Calculated properties

According to a learned potential, quasi-harmonic to first order, on a structure that the potential relaxed and DFT didn't, orthorhombic Ca3TlBi2 in Immm, No. 71 has a mean linear thermal expansivity at room temperature calculated with a machine-learned force field (MLFF) of 21.5 10⁻⁶/K, a thermodynamic Grüneisen parameter at room temperature computed with a machine-learned interatomic potential of 1.91, a thermal pressure coefficient at room temperature from a machine-learning potential of 2.49 MPa/K, a linear thermal expansion coefficient along the a axis at room temperature from a machine-learning potential of 9.7 10⁻⁶/K, a coefficient of thermal expansion in the b direction at room temperature calculated with a machine learning interatomic potential of 23.6 10⁻⁶/K and an α_c (300 K, MLIP) of 31.1 10⁻⁶/K.
At the DFT-r2SCAN level, the (100) surface of PtTl2 in I4/mcm shows a r2SCAN E_ad(CO) of -0.89 eV.
At the r2SCAN+U level, Zn15CoV16O48 in P1 shows a shear elastic modulus of 47 GPa and a Young's modulus of elasticity of 127 GPa.
At the r2SCAN+rVV10 level, orthorhombic Bi6Cr2O15 in Ccc2, No. 37 shows a ρ_calc of 7.49 g/cm³, a decomposition energy (negative if stable) of -34 meV/atom and a cohesive energy per atom of 4.45 eV/atom.